{"formula": "Ir₂HfB₂", "sg": "I4/mmm, no. 139", "xc": "MACE-MPA-0 (machine-learned potential)", "C44 [GPa]": 122.3, "Hill-averaged Poisson ratio": 0.299, "longitudinal wave velocity of the polycrystalline aggregate [km/s]": 5.191, "S-wave velocity of the polycrystalline material [km/s]": 2.779, "Debye temperature from elastic wave velocities [K]": 401.0}
{"formula": "cesium dichlorobromide (CsBrCl₂)", "sg": "R3̄m, no. 166", "xc": "PET-MAD-S 1.6 (machine-learned potential)", "C44 [GPa]": 4.39, "Hill-averaged Poisson ratio": 0.271, "longitudinal wave velocity of the polycrystalline aggregate [km/s]": 2.439, "S-wave velocity of the polycrystalline material [km/s]": 1.368, "Debye temperature from elastic wave velocities [K]": 140.6}
{"formula": "Sc₄Ca₃O₉", "sg": "R3̄, no. 148", "xc": "MACE-MPA-0 (machine-learned potential)", "C44 [GPa]": 47.29, "Hill-averaged Poisson ratio": 0.288, "longitudinal wave velocity of the polycrystalline aggregate [km/s]": 7.910, "S-wave velocity of the polycrystalline material [km/s]": 4.316, "Debye temperature from elastic wave velocities [K]": 604.1}
{"formula": "ordered Zr₀.₂₅Ti₀.₇₅S₂", "sg": "R3̄m, no. 166", "xc": "rVV10", "C44 [GPa]": 2.34, "Hill-averaged Poisson ratio": 0.315}
{"formula": "PbInScCl₆", "sg": "P312, no. 149", "xc": "PET-OMat-S (machine-learned potential)", "C44 [GPa]": 4.76, "Hill-averaged Poisson ratio": 0.356, "longitudinal wave velocity of the polycrystalline aggregate [km/s]": 2.512, "S-wave velocity of the polycrystalline material [km/s]": 1.189, "Debye temperature from elastic wave velocities [K]": 123.8}
{"formula": "Be₄CdMgTe₆", "sg": "P3m1, no. 156", "xc": "SevenNet-0 (machine-learned potential)", "C44 [GPa]": 10.75, "Hill-averaged Poisson ratio": 0.358, "longitudinal wave velocity of the polycrystalline aggregate [km/s]": 3.619, "S-wave velocity of the polycrystalline material [km/s]": 1.702, "Debye temperature from elastic wave velocities [K]": 191.4}
{"formula": "AlIr₂HfSr", "sg": "I4̄m2, no. 119", "xc": "PET-MAD-S 1.6 (machine-learned potential)", "C44 [GPa]": 44.08, "Hill-averaged Poisson ratio": 0.322, "longitudinal wave velocity of the polycrystalline aggregate [km/s]": 4.004, "S-wave velocity of the polycrystalline material [km/s]": 2.052, "Debye temperature from elastic wave velocities [K]": 248.3}
{"formula": "Ga₃RuSc₃Ge₂", "sg": "P6̄2m, no. 189", "xc": "SevenNet-0 (machine-learned potential)", "C44 [GPa]": 35.32, "Hill-averaged Poisson ratio": 0.373, "longitudinal wave velocity of the polycrystalline aggregate [km/s]": 4.608, "S-wave velocity of the polycrystalline material [km/s]": 2.072, "Debye temperature from elastic wave velocities [K]": 268.9}
{"formula": "Al₂GaLa₂Ge", "sg": "P6̄m2, no. 187", "xc": "PET-OMat-S (machine-learned potential)", "C44 [GPa]": 61.28, "Hill-averaged Poisson ratio": 0.188, "longitudinal wave velocity of the polycrystalline aggregate [km/s]": 5.037, "S-wave velocity of the polycrystalline material [km/s]": 3.123, "Debye temperature from elastic wave velocities [K]": 354.8}
{"formula": "CdHgZn2Se4", "sg": "P-42m", "xc": "MACE-MPA-0 (machine-learned potential)", "C44 [GPa]": 24.95, "Hill-averaged Poisson ratio": 0.336, "longitudinal wave velocity of the polycrystalline aggregate [km/s]": 3.457, "S-wave velocity of the polycrystalline material [km/s]": 1.719, "Debye temperature from elastic wave velocities [K]": 191.6}
{"formula": "InBN2", "sg": "P-4m2", "xc": "PET-MAD-S 1.6 (machine-learned potential)", "C44 [GPa]": 89.27, "Hill-averaged Poisson ratio": 0.302, "longitudinal wave velocity of the polycrystalline aggregate [km/s]": 7.441, "S-wave velocity of the polycrystalline material [km/s]": 3.960, "Debye temperature from elastic wave velocities [K]": 612.6}
{"formula": "Ga₃Cu₂La", "sg": "P6/mmm, no. 191", "xc": "MACE-MPA-0 (machine-learned potential)", "C44 [GPa]": 49.20, "Hill-averaged Poisson ratio": 0.273, "longitudinal wave velocity of the polycrystalline aggregate [km/s]": 4.351, "S-wave velocity of the polycrystalline material [km/s]": 2.432, "Debye temperature from elastic wave velocities [K]": 309.0}
{"formula": "Ga₅NP₄", "sg": "R3m, no. 160", "xc": "PET-OMAD-S+D3(BJ) (machine-learned potential)", "C44 [GPa]": 42.16, "Hill-averaged Poisson ratio": 0.284, "Vickers hardness predicted by an empirical model [GPa]": 7.095, "longitudinal wave velocity of the polycrystalline aggregate [km/s]": 5.860, "S-wave velocity of the polycrystalline material [km/s]": 3.216, "Debye temperature from elastic wave velocities [K]": 408.9}
{"formula": "AlSc₂In₂N₅", "sg": "R3m, no. 160", "xc": "PET-OMat-S (machine-learned potential)", "C44 [GPa]": 101.7, "Hill-averaged Poisson ratio": 0.251, "longitudinal wave velocity of the polycrystalline aggregate [km/s]": 7.481, "S-wave velocity of the polycrystalline material [km/s]": 4.315, "Debye temperature from elastic wave velocities [K]": 631.7}
{"formula": "IrMoTi₂", "sg": "Fm3̄m, no. 225", "xc": "r2SCAN", "C44 [GPa]": 80.28, "Hill-averaged Poisson ratio": 0.312, "longitudinal wave velocity of the polycrystalline aggregate [km/s]": 5.746, "S-wave velocity of the polycrystalline material [km/s]": 3.001, "Debye temperature from elastic wave velocities [K]": 404.6}
{"formula": "YAu5As", "sg": "P4/mmm", "xc": "MACE-MPA-0 (machine-learned potential)", "C44 [GPa]": 3.61, "Hill-averaged Poisson ratio": 0.458, "longitudinal wave velocity of the polycrystalline aggregate [km/s]": 2.607, "S-wave velocity of the polycrystalline material [km/s]": 0.730, "Debye temperature from elastic wave velocities [K]": 90.36}